{"compound": "Al8P4SbAs3", "space_group": "R3m", "method": "PW91", "remark": "doubtful: it includes the strain energy of another functional's geometry", "energy of mixing from Al2PAs and Al2PSb in the R3m structure [meV/atom]": 8.576}